[DD-PBE0 on HSE06 geometries] c-Si, substitutional titanium dopant (Ti_Si), charge -1, spin 1/2, about D2d symmetry, nucleus: Si with 4 Si at 2.36 Å, 6.66 Å from the atom with the most spin, mean of 8 alike (remark: sensitive to the k-mesh; rough, as it's sensitive to the k-mesh; the isotropic part lacks core polarization): ²⁹Si Fermi contact term = -4.48 MHz, ²⁹Si anisotropic hyperfine parameter b (with A∥ = a + 2b) = -0.06 MHz